{"formula": "Ca2MnO3", "sg": "Immm", "xc": "DFT-r2SCAN", "total magnetic moment per atom [μB/atom]": 0.00}
{"formula": "AlW3", "sg": "Immm", "xc": "DFT (LDA)", "mean density of states in a window of roughly ±0.2 eV centred on EF [states/eV per atom]": 0.663, "mean Fermi speed [10⁵ m/s]": 4.079}
{"formula": "CH7F5N6O2S", "sg": "P-1, #2", "case": "at 3 gigapascals", "xc": "r2SCAN+D3(BJ)", "lowest zone-centre optic mode frequency (negative when imaginary) [cm⁻¹]": 53.30}
{"formula": "WPt4", "sg": "I4/m", "xc": "DFT-PBEsol", "D_calc [g/cc]": 21.35, "average nearest-neighbor distance [Å]": 2.729, "a [Å]": 6.212, "c-axis lattice parameter [Å]": 3.887, "average Pt-site bond length (12 nearest neighbors) [Å]": 2.772}
{"formula": "Rh4Ni", "sg": "R-3m", "xc": "BEEF-vdW", "total magnetic moment per atom [μB/atom]": 0.15}
{"formula": "In7GaSe4S4", "sg": "P3m1", "xc": "HSE06+D3(BJ)", "calculated minimum direct band gap [eV]": 1.386}
{"formula": "Fe10CoPd", "sg": "P-1", "xc": "HISS", "calculated energy gap [eV]": 0.00}
{"formula": "Sc2Cr2CSi2", "sg": "C2/m, #12", "case": "at 12 gigapascals", "xc": "SCAN+rVV10", "calculated energy gap [eV]": 0.00}